First-principles data

Within r²SCAN, Ba2As6O11 in P-1 is found to have an As–O nearest-neighbor distance of 1.69 Å and a Ba–O nearest-neighbor distance of 2.71 Å.
Within r²SCAN, Ba3SrPu2O9 in C2/m is found to have a Pu–O nearest-neighbor distance of 2.06 Å, a Sr–O nearest-neighbor distance of 2.36 Å and a Ba–O nearest-neighbor distance of 2.74 Å.
NaYb(SO4)F in C2/c was studied in r²SCAN, where its S–O nearest-neighbor distance equals 1.49 Å, its Na–F nearest-neighbor distance equals 2.14 Å and its Yb–F nearest-neighbor distance equals 2.22 Å.
Within r²SCAN, LaY2P3 in P-3m1 is found to have an Y–P nearest-neighbor distance of 2.87 Å and a La–P nearest-neighbor distance of 2.98 Å.
Within r²SCAN, Zr3Bi2Te in Cmcm is found to have a Zr–Bi nearest-neighbor distance of 2.90 Å and a Zr–Te nearest-neighbor distance of 3.00 Å.
Within r²SCAN, CaNi4Si4 in I4/m is found to have a Ni–Si nearest-neighbor distance of 2.26 Å and a Ca–Ni nearest-neighbor distance of 2.95 Å.
TlScCr2O8 in P-3m1 was studied in r²SCAN, where its Cr–O nearest-neighbor distance equals 1.60 Å, its Sc–O nearest-neighbor distance equals 2.08 Å and its Tl–O nearest-neighbor distance equals 2.96 Å.
Within r²SCAN, MgRhGe4 in I4/mcm is found to have a nearest-neighbour spacing d(Ge–Ge) of 2.57 Å, a Rh–Ge nearest-neighbor distance of 2.62 Å and a Mg–Rh nearest-neighbor distance of 2.78 Å.
MnCo2Ga3 in P4/mmm was studied in r²SCAN, where its Co–Ga nearest-neighbor distance equals 2.46 Å and its Mn–Ga nearest-neighbor distance equals 2.67 Å.
Mg2ZrCu9 in R-3m was studied in r²SCAN, where its nearest-neighbour spacing d(Cu–Cu) equals 2.43 Å, its Mg–Cu nearest-neighbor distance equals 2.82 Å and its Zr–Cu nearest-neighbor distance equals 2.82 Å.
Mg14MnAl in P-6m2 was studied in r²SCAN, where its nearest-neighbour spacing d(Mg–Mg) equals 3.07 Å, its Mg–Mn nearest-neighbor distance equals 3.08 Å and its Mg–Al nearest-neighbor distance equals 3.09 Å.
Sc3Zr2Si3 in P6_3/mcm was studied in r²SCAN, where its Sc–Si nearest-neighbor distance equals 2.74 Å and its Zr–Si nearest-neighbor distance equals 2.83 Å.
Ag4ZnCl6 in Cc was studied in r²SCAN+rVV10, where its Zn–Cl nearest-neighbor distance equals 2.24 Å and its Ag–Cl nearest-neighbor distance equals 2.52 Å.
Within r²SCAN, Sr3Al2Ge4 in C2/m is found to have an Al–Ge nearest-neighbor distance of 2.47 Å and a Sr–Ge nearest-neighbor distance of 3.26 Å.
Within r²SCAN+rVV10, Cs2Li2PaS4 in C2/m is found to have a Li–S nearest-neighbor distance of 2.42 Å, a Pa–S nearest-neighbor distance of 2.73 Å and a Cs–S nearest-neighbor distance of 3.53 Å.
Within r²SCAN, Ni15PtAl4 in P4/mmm is found to have a Ni–Al nearest-neighbor distance of 2.48 Å, a nearest-neighbour spacing d(Ni–Ni) of 2.49 Å and a Ni–Pt nearest-neighbor distance of 2.51 Å.
Within r²SCAN, Rb3Nb3O6(BO3)2 in P31m is found to have a B–O nearest-neighbor distance of 1.37 Å, a Nb–O nearest-neighbor distance of 1.83 Å and a Rb–O nearest-neighbor distance of 2.82 Å.
Within r²SCAN+U+rVV10, MnIn2SnI6 in R3 is found to have a Mn–I nearest-neighbor distance of 2.88 Å, a Sn–I nearest-neighbor distance of 3.11 Å and an In–I nearest-neighbor distance of 3.47 Å.
Zr8Al2C3N3 in P-3m1 was studied in r²SCAN, where its Zr–C nearest-neighbor distance equals 2.24 Å, its Zr–N nearest-neighbor distance equals 2.28 Å and its Zr–Al nearest-neighbor distance equals 3.00 Å.
Within r²SCAN+rVV10, Fr3KSe2 in P-4m2 is found to have a Fr–Se nearest-neighbor distance of 3.55 Å and a K–Se nearest-neighbor distance of 3.55 Å.
Within r²SCAN, UCo4B4 in P4_2/nmc is found to have a nearest-neighbour spacing d(B–B) of 1.74 Å, a Co–B nearest-neighbor distance of 2.06 Å and a U–Co nearest-neighbor distance of 2.83 Å.
Y4Mg3Ru2 in P2/m was studied in r²SCAN, where its nearest-neighbour spacing d(Ru–Ru) equals 2.46 Å, its Y–Ru nearest-neighbor distance equals 2.73 Å and its Mg–Ru nearest-neighbor distance equals 2.87 Å.
Within r²SCAN, ordered Ta0.5Nb0.5B2 in Immm is found to have a nearest-neighbour spacing d(B–B) of 1.79 Å, a Nb–B nearest-neighbor distance of 2.44 Å and a Ta–B nearest-neighbor distance of 2.44 Å.
Sr2CuO2I in R-3m was studied in r²SCAN, where its Cu–O nearest-neighbor distance equals 1.79 Å, its Sr–O nearest-neighbor distance equals 2.44 Å and its Sr–I nearest-neighbor distance equals 3.47 Å.